Computed values

At the DFT-PBEsol level, W4Ti (space group Fmmm, no. 69) (+1.6% biaxial strain in the (001) plane, other dimensions held) shows a density of states N(E) averaged over approximately E_F ± 0.2 eV of 0.700 states/eV per atom, a strain energy per atom of 14.97 meV/atom and a mean in-plane normal stress in the tension-positive convention of 9.480 GPa.

At the RPBE level, CrAl2 (space group P6/mmm) shows a density of states N(E) averaged over approximately E_F ± 0.2 eV of 0.707 states/eV per atom and a Fermi-surface average of v_F of 2.567 10⁵ m/s.

At the DFT (LDA) level, TaSTe (space group P-6m2, no. 187) shows a density of states N(E) averaged over approximately E_F ± 0.2 eV of 1.100 states/eV per atom.

At the AM05 level, ZrN (space group P6_3/mmc, no. 194) (-1.5% uniaxial strain along [11-20]) shows a density of states N(E) averaged over approximately E_F ± 0.2 eV of 0.263 states/eV per atom.

According to DFT-PBEsol, GaAlBi2 (space group P3m1) (+3% biaxial strain in the (0001) plane) has a density of states N(E) averaged over approximately E_F ± 0.2 eV of 0.068 states/eV per atom, a strain energy per atom of 15.29 meV/atom and a mean in-plane normal stress in the tension-positive convention of 2.506 GPa.

At the DFT-PBEsol level, NiPdGe2 (space group Pmn2_1, no. 31) (+3.6% biaxial strain in the (001) plane, other dimensions held) shows a density of states N(E) averaged over approximately E_F ± 0.2 eV of 0.315 states/eV per atom, a strain energy per atom of 34.67 meV/atom and a mean in-plane normal stress in the tension-positive convention of 9.218 GPa.

At the DFT-PBE level, AlAg (space group R-3m, no. 166) shows a density of states N(E) averaged over approximately E_F ± 0.2 eV of 0.293 states/eV per atom, a Drude ħω_p (rms average over x, y and z) of 7.414 eV, an ω_p (basal plane) of 7.543 eV, an intraband plasma frequency ω_p (E ∥ c) of 7.151 eV, a direction-averaged ρλ of 10.40 10⁻¹⁶ Ω m² and a (ρλ)_ab of 10.19 10⁻¹⁶ Ω m².

At the r²SCAN+rVV10 level, Ga3N2Sb (space group P3m1) (+2.25% biaxial strain in the (0001) plane, other dimensions held) (remark: doubtful: the k-mesh, or the interpolation on it, may be too coarse) shows a density of states N(E) averaged over approximately E_F ± 0.2 eV of 0.170 states/eV per atom.

According to DFT-PBEsol, TaW (space group R-3m) has a density of states N(E) averaged over approximately E_F ± 0.2 eV of 1.098 states/eV per atom, a Fermi-surface average of v_F of 5.071 10⁵ m/s and an energy relative to the Cmmm phase of 470.3 meV/atom.

At the DFT-PBE level, HfTaSi (space group Amm2) (+3% uniaxial strain along [010]) shows a density of states N(E) averaged over approximately E_F ± 0.2 eV of 0.734 states/eV per atom, a strain energy per atom of 4.274 meV/atom and a σ (uniaxial, tension positive) of 2.610 GPa.

At the DFT-PBEsol level, Co2PtTiSi4 (space group Pm, no. 6) shows a density of states N(E) averaged over approximately E_F ± 0.2 eV of 0.522 states/eV per atom.

At the DFT-PBEsol level, Bi2SnZn (space group R3m, no. 160) shows a density of states N(E) averaged over approximately E_F ± 0.2 eV of 0.160 states/eV per atom and a Fermi-surface average of v_F of 6.172 10⁵ m/s.

At the GFN1-xTB (tight binding) level, NbMoS4 (space group R3m) (-0.8% uniaxial strain along [1-100]) shows a density of states N(E) averaged over approximately E_F ± 0.2 eV of 0.739 states/eV per atom, a strain energy per atom of 0.349 meV/atom and a σ (uniaxial, tension positive) of -0.955 GPa.

At the LDA+SOC level, Cu2AgNi (space group P2_1/m, no. 11) (-2% biaxial strain in the (010) plane) shows a density of states N(E) averaged over approximately E_F ± 0.2 eV of 0.468 states/eV per atom.

At the DFT-PBE level, Ni3Pt (space group P2/m, no. 10) (at 4 GPa) shows a density of states N(E) averaged over approximately E_F ± 0.2 eV of 1.388 states/eV per atom, a Fermi-surface average of v_F of 2.779 10⁵ m/s, a spin polarisation near the Fermi level of -54.33 % and a largest on-site spin moment of 0.687 μB.

At the DFT-r2SCAN level, AuCu3-type In3Sc (space group Pm-3m, no. 221) shows a density of states N(E) averaged over approximately E_F ± 0.2 eV of 0.486 states/eV per atom.